Calculated properties

Task: estimate the TASK result for the (10-10) surface of hexagonal Ca2Pd3Sb [P63/mmc] (slab thickness = 9.7 Å).
Answer: electron work function 2.40 eV

Task: estimate the SOGGA result for the (001) surface of cubic SrIrSi [P213] (slab thickness = 6.4 Å).
Answer: electron work function 3.37 eV

Q: What does HSE12s give for the (100) surface of tetragonal Ba2CuN2 [I4/mmm] (slab thickness = 4.0 Å)?
A: The electron work function is 1.64 eV.

Task: estimate the HSEsol result for the (110) surface of ZrAu2Al [Fm-3m] (7.0 Å film).
Answer: electron work function 4.40 eV

Q: What does DFT (PBEsol) give for the (10-10) surface of rhombohedral Sc3Rh4Cu [R-3m] (slab thickness = 6.4 Å)?
A: The electron work function is 3.95 eV.

Task: estimate the r²SCAN-L result for the (001) surface of monoclinic Ti2Nb3N5 [C2/m] (slab thickness = 19.4 Å).
Answer: electron work function 3.18 eV

Q: What does DFT (PBEsol) give for the (10-10) surface of hexagonal Zr3PdAu2Zn3 [P-62m] (slab thickness = 12.9 Å)?
A: The electron work function is 4.17 eV.

Task: estimate the DFT (PBEsol) result for the (001) surface of AuCu3Al2 [I41/amd] (11.5 Å film).
Answer: electron work function 4.61 eV